Simulation summary

Within r²SCAN+rVV10, RbLi2PuBr6 (space group R3, #146) is found to have an energy of formation of -1.84 eV/atom.

Within r²SCAN+rVV10, Cs2(SH)Cl (space group P4/nmm, #129) is found to have a nearest neighbours (H–S) of 1.35 Å, a nearest neighbours (H–Cl) of 2.59 Å, a nearest neighbours (Cs–Cl) of 3.60 Å and a nearest neighbours (Cs–S) of 3.60 Å.

Within r²SCAN+rVV10, Ag2GaCl6 (space group C2/c, #15) is found to have a mean Bader basin volume (Ag) of 17.7 Å³, a mean Bader basin volume (Ga) of 11.1 Å³ and a mean Bader basin volume (Cl) of 28.0 Å³.

Within r²SCAN+rVV10, RbCoOSe (space group P21, #4) is found to have a volume of 23.9 Å³/atom.

Ni8Ge2As (space group C2/m) was studied in DFT-r2SCAN, where its interband ε2 (3 eV) equals 9.2 and its interband ε2 (5 eV) equals 8.6.

Within DFT-r2SCAN, Rb2KSnF8 (space group P2/m, #10) is found to have a magnetisation of 0.050 T.

Within r²SCAN+U shifted to the HSE06 gap, Rb2LaCeO4 (space group P2/m, #10) is found to have a refractive index at long wavelengths of 1.85, an electronic permittivity of 3.40, a refractive index at 589 nm of 1.89, a birefringence at long wavelengths of 0.076, a birefringence at 589 nm of 0.078 and an onset of direct absorption at 1 per μm of 2.88 eV.

CaZnIn5 (space group P4/mmm, #123) was studied in DFT-r2SCAN, where its interband ε2 (3 eV) equals 10 and its interband ε2 (5 eV) equals 2.7.

V2(HPO4)3(PO4) (space group P1) was studied in r²SCAN+U, where its other spins edge below the valence band top equals 0.72 eV and its other spins edge above the conduction band bottom equals 0.08 eV.

CsGdCdS3 (space group Cmcm) was studied in r²SCAN+rVV10, where its mean Bader charge (Cs) equals 0.83 e, its mean Bader charge (Gd) equals 1.93 e, its mean Bader charge (Cd) equals 0.77 e and its mean Bader charge (S) equals -1.18 e.

Within DFT-r2SCAN, Hf4AuC2Bi (space group P-6m2) is found to have an absorption of a small sphere in water (400 to 700 nm) of 19 μm²/μm³ and an absorption of a small sphere in water (700 to 1350 nm) of 5.5 μm²/μm³.

CeNiPuO6 (space group P-31c, #163) was studied in r²SCAN+U, where its electron mass (in the ab plane) equals 21 m_e and its electron mass (along c) equals 9.6 m_e.

Within DFT-r2SCAN, Hf3Pt12In (space group P4/mmm, #123) is found to have a volume of 16.1 Å³/atom.

Within r²SCAN+U, Co2FeSnO6 (space group R3) is found to have an electrons per atom (filled shells, Co 3d) of 7.1, a band centre from the valence band top (filled shells, Co 3d) of -2.54 eV, an electrons per atom (filled shells, Fe 3d) of 5.6, a band centre from the valence band top (filled shells, Fe 3d) of -6.01 eV, an electrons per atom (filled shells, Sn 5s) of 0.6 and a band centre from the valence band top (filled shells, Sn 5s) of -6.97 eV.

Within DFT-r2SCAN, 12442-type KCa2Fe4As4F2 (remark: metallic, and in good metals electrons carry most of the heat) is found to have a bulk over shear modulus of 1.70, a longitudinal sound speed of 4.43 km/s, a transverse sound speed of 2.55 km/s, a mean sound speed of 2.83 km/s, a Debye temperature of 319 K and a minimum lattice thermal conductivity of 0.76 W/(m K).

Within DFT-r2SCAN, VIrAl2 (space group Fm-3m) is found to have a mean Bader basin volume (V) of 12.2 Å³, a mean Bader basin volume (Ir) of 31.4 Å³ and a mean Bader basin volume (Al) of 6.1 Å³.

Mn24Al5 (space group I-43m) was studied in DFT-r2SCAN, where its nearest neighbours (Mn–Mn) equals 2.31 Å and its nearest neighbours (Mn–Al) equals 2.68 Å.

FePt4 (space group R-3m, #166) was studied in DFT-r2SCAN, where its colour CIELAB (L*) equals 87, its colour CIELAB (a*) equals 1, its colour CIELAB (b*) equals 5 and its colour CIELAB (C*) equals 5.

Within DFT-r2SCAN, CuAgZn (space group C2/m, #12) is found to have a permittivity at 633 nm (ε1) of -16 and a permittivity at 633 nm (ε2) of 2.8.

Within DFT-HSE06, TlSrI3 (space group Cmcm) is found to have a theoretical least direct gap of 4.29 eV, a theoretical band gap with spin-orbit coupling of 3.69 eV and a theoretical least direct gap with spin-orbit coupling of 3.83 eV.

ZrTaPd14 (space group P4/mmm) was studied in DFT-r2SCAN, where its states at the Fermi level equals 0.80 per eV per atom.

Within DFT-r2SCAN, PtAgZn2 (space group P4/mmm) is found to have a resistivity times mean free path along worst axis of 13.8 ×10⁻¹⁶ Ω m².

Na2PbF6 (sodium hexafluoroplumbate(IV)) (space group P-31m, #162) was studied in DFT-r2SCAN, where its mean electron mass equals 0.91 m_e.

Within DFT-r2SCAN, Y3Ru2Ga9 (space group Immm, #71) is found to have a resistivity times mean free path along worst axis of 71.3 ×10⁻¹⁶ Ω m².